* Hf(CH3O)(MeCp)2(CH3)(NH) adsorbed on Hf/N-terminated HfN(100): r2SCAN+rVV10//rev-vdW-DF2 (remark: the same calculation in rev-vdW-DF2 missed its lab check; some starts fell apart, so it may be short-lived) formation energy w.r.t. Hf(s) + CH$_{4}$(g) + H$_{2}$O(g) + NH$_{3}$(g) + H$_{2}$(g) 9.36 eV
* N on O's site near the interface of Al2O3 on Al0.25Ga0.75N(0001), 2.9 Å into the amorphous Al2O3 from interface 2, the N face, (000-1), of Al0.25Ga0.75N against Al2O3, at a site bonded to 3 Al, Fermi level at the VBM of Al0.25Ga0.75N, against N2 molecules and O2 molecules: HISS (remark: one site in one model; not converged with the cell's size; its depth differs with its charge; not checked against measurements) defect formation energy in charge state +2 2.95 eV
* V_As near the In$_{0.5}$Al$_{0.5}$As/In$_{0.5}$Ga$_{0.5}$As(001) interface, with the In$_{0.5}$Al$_{0.5}$As pseudomorphic, 6.6 Å into the In0.5Ga0.5As from interface 1, at a site bonded to 2 Ga + 2 In, Fermi level at the VBM of In0.5Ga0.5As, against grey As: hybrid DFT (HSE06) (remark: one site in one model; the defect moves or rebonds away from this site; not converged with the cell's size; not checked against measurements) defect formation energy in charge state -3 5.69 eV
* Pt(CH2)(CH3)2Cp adsorbed on Pt(111): optB88-vdW//rev-vdW-DF2 (remark: the same calculation in rev-vdW-DF2 missed its lab check; an adsorbate's ring lies on the surface, and has nearly left its metal; some starts fell apart, so it may be short-lived) formation energy E$_{f}$ with respect to solid platinum and gaseous CH$_{4}$ and H$_{2}$ 6.93 eV
* CH$_{3}$CHOH adsorbed on Ru(0001) precovered with trimethylenemethane at 2.9 per nm², 1.02 nm² cell, tmm: trimethylenemethane: RPBE//rev-vdW-DF2 (remark: the same calculation in rev-vdW-DF2 missed its lab check on clean surfaces) E$_{f}$ [CH$_{4}$(g)/H$_{2}$O(g)/H$_{2}$(g) reference] 4.12 eV, adsorption energy difference from the bare surface (positive if weaker) 1.65 eV
* Ru–cyclo[C(CH$_{2}$CH$_{2}$)CHCHCHCH] fragment on RuAl(110) with a mixed Al/Ru termination: RPBE//rev-vdW-DF2 (remark: the same calculation in rev-vdW-DF2 missed its lab check) formation energy E$_{f}$ with respect to solid ruthenium and gaseous CH$_{4}$ and H$_{2}$ 8.65 eV
* V_Ga near the interface of an Al$_{2}$O$_{3}$ layer on the As-terminated In$_{0.5}$Ga$_{0.5}$As(001) surface, 2.4 Å into the In0.5Ga0.5As from interface 2, the lower As-terminated (001) face of In0.5Ga0.5As against Al2O3, at a site bonded to 4 As, Fermi level at the VBM of In0.5Ga0.5As, against α-Ga: hybrid DFT (HSE06) (remark: one site in one model; not converged with the cell's size; a hybrid's energy for a metal is a doubtful reference; not checked against measurements) defect formation energy in charge state -2 4.27 eV, defect formation energy in charge state -3 5.01 eV
* Ir(ads) on Ir(111) (N precoverage: 5.8 atoms per nm²), 1.03 nm² cell: RPBE//rev-vdW-DF2 (remark: the same calculation in rev-vdW-DF2 missed its lab check on clean surfaces) formation energy relative to Ir(s) 1.80 eV, adsorption energy difference from the bare surface (positive if weaker) 0.09 eV
* O_i near the a-HfO$_{2}$/a-InGa$_{3}$Zn$_{2}$O$_{8}$ interface, 0.7 Å into the amorphous HfO2 from interface 1, bonded to 2 O at charge +2, bonded to 2 Hf + 2 Zn at charge -2, Fermi level at the VBM of amorphous InGa3Zn2O8, against O2 molecules: DFT (r2SCAN) (remark: one site in one model; includes a wider rearrangement of the stack; not converged with the cell's size; not checked against measurements) defect formation energy in charge state 0 0.72 eV
* RhO(cod) adsorbed on Rh(100), cod: 1,5-cyclooctadiene: optB88-vdW//rev-vdW-DF2 (remark: the same calculation in rev-vdW-DF2 missed its lab check) formation energy relative to Rh(s), CH$_{4}$(g), H$_{2}$O(g) and H$_{2}$(g) 6.44 eV
* an O vacancy near the interface of SiO2 on Si0.75Ge0.25(110) strained to Si, 5.1 Å into the amorphous SiO2 from interface 1, at a site bonded to 2 Si, Fermi level at the VBM of Si0.75Ge0.25, against O2 molecules: hybrid DFT (HSE06) (remark: one site in one model; the carrier is trapped on other atoms nearby; its rebonding leaves an atom further out short of a bond; the defect moves or rebonds away from this site; not checked against measurements) defect formation energy in charge state +1 6.67 eV
* H_i near the a-La$_{2}$O$_{3}$/a-HfO$_{2}$ interface, 6.3 Å into the amorphous La2O3 from interface 2, bonded to 1 O at charge +1, bonded to 4 La at charge -1, Fermi level at the VBM of amorphous La2O3, against H2 molecules: HISS (remark: one site in one model; its depth differs with its charge; not checked against measurements) defect formation energy in charge state -1 3.48 eV
* atomic O adsorbed on Ru/Si-terminated CsCl-type RuSi(110) precovered with 12.3 O per nm², 0.97 nm² cell: optB88-vdW//rev-vdW-DF2 (remark: the same calculation in rev-vdW-DF2 missed its lab check on clean surfaces; the surface itself rearranges; the layer rearranges into a higher form than its reference, and a lower one may exist; the layer has a lower arrangement that the search missed; the search may have missed a lower arrangement of the layer; may include a further rebuilding of the surface) formation energy with H$_{2}$O(g) and H$_{2}$(g) as reference states -0.58 eV, adsorption energy difference from the bare surface (positive if weaker) -0.26 eV
* O vacancy near the interface of nitrided SiO2 on 4H-SiC(11-20), 2.6 Å into the amorphous SiO2 from interface 1, at a site bonded to 2 Si, Fermi level at the VBM of 4H-SiC, against O2 molecules: DFT (r2SCAN) (remark: one site in one model; a charge may be bound only by the small cell; not checked against measurements) defect formation energy in charge state +1 7.08 eV
* SiH3SiH2 adsorbed on Si-terminated IrSi(011) (axes b < a < c) precovered with 7.6 Si per nm², 1.57 nm² cell: r2SCAN+rVV10//rev-vdW-DF2 (remark: the same calculation in rev-vdW-DF2 missed its lab check on clean surfaces) formation energy with SiH$_{4}$(g) and H$_{2}$(g) as reference states -0.98 eV
* CH3CH adsorbed on Al-terminated D023-ZrAl3(110): optB88-vdW//rev-vdW-DF2 (remark: the same calculation in rev-vdW-DF2 missed its lab check) formation energy with CH$_{4}$(g) and H$_{2}$(g) as reference states 1.04 eV
* interstitial H near the interface of nitrided SiO2 on Si(110), 9.4 Å into the Si from interface 1, bonded to 2 Si at charge +1, bonded to 1 Si at charge -1, Fermi level at the VBM of Si, against H2 molecules: hybrid DFT (HSE06) (remark: one site in one model; its depth differs with its charge; not checked against measurements) defect formation energy in charge state -1 2.42 eV
* CH$_{2}$CHCHCH adsorbate on Ni$_{2}$Al$_{3}$(10-11), Al-terminated: optB88-vdW//rev-vdW-DF2 (remark: the same calculation in rev-vdW-DF2 missed its lab check) formation energy with CH$_{4}$(g) and H$_{2}$(g) as reference states 2.96 eV
* interstitial O in amorphous In-Ga-Zn oxide (In:Ga:Zn = 2:1:2), at a site where it rests at charge 0 as a peroxide ion, with O bonded to Ga at 1.97 Å, In at 2.24 Å, and O bonded to Zn at 1.98 Å, Zn at 2.00 Å, Zn at 2.43 Å, Fermi level at the conduction band minimum, against ½O2: HISS (remark: a learned potential made the glass; not checked against measurements, and a related check on crystals missed; one site in one model; a lower form exists) formation energy in charge state -2 -1.77 eV
* H(ads) on Mo(110) with 2.3 C5H4Et(ads) per nm² already present, 1.75 nm² cell: optB88-vdW//rev-vdW-DF2 (remark: the same calculation in rev-vdW-DF2 missed its lab check on clean surfaces) H$_{2}$(g)-referenced formation energy -0.67 eV
* CHCHCHCHC* on Al/Cu-terminated η2-CuAl(001), Miller indices in the b < c < a setting: r2SCAN+rVV10//rev-vdW-DF2 (remark: the same calculation in rev-vdW-DF2 missed its lab check) formation energy with CH$_{4}$(g) and H$_{2}$(g) as reference states 6.95 eV
* CH$_{3}$CH$_{2}$CH$_{2}$CH$_{2}$ adsorbed on the TiSi$_{2}$ (131) facet terminated by silicon and titanium (C54 structure, a axis shortest, c axis longest): r2SCAN+rVV10//rev-vdW-DF2 (remark: the same calculation in rev-vdW-DF2 missed its lab check) formation energy with CH$_{4}$(g) and H$_{2}$(g) as reference states 1.84 eV
* O_i near the a-HfO$_{2}$/a-In$_{3}$GaZn$_{2}$O$_{8}$ interface, 5.1 Å into the amorphous HfO2 from interface 1, bonded to 2 Hf + 1 O at charge 0, bonded to 3 Hf at charge -2, Fermi level at the VBM of amorphous In3GaZn2O8, against O2 molecules: DFT (r2SCAN) (remark: one site in one model; not checked against measurements) defect formation energy in charge state 0 0.61 eV, defect formation energy in charge state -2 1.07 eV
* SiH$_{2}$CH$_{3}$ adsorbed on (111)-oriented NiSi with Ni/Si termination after predeposition of 2.6 Si atoms/nm², 1.16 nm² cell: optB88-vdW//rev-vdW-DF2 (remark: the same calculation in rev-vdW-DF2 missed its lab check on clean surfaces) E$_{f}$ [CH$_{4}$(g)/SiH$_{4}$(g)/H$_{2}$(g) reference] -0.51 eV, adsorption energy difference from the bare surface (positive if weaker) 0.24 eV